Calculated properties

We ran DD-PBE0 on HSE06 geometries on Tc on Ge's site in rutile GeO2 (space group P42/mnm) (charge -1, spin 1, about D2h symmetry, nucleus: Ge with 6 O at 1.84 to 1.92 Å, 3.46 Å from the atom with the most spin, mean of 4 alike) and found that its ⁷³Ge quadrupolar coupling constant is 24.8 MHz and its ∫(ρ↑ − ρ↓) dV over the atom's Voronoi cell is 0.005 electrons.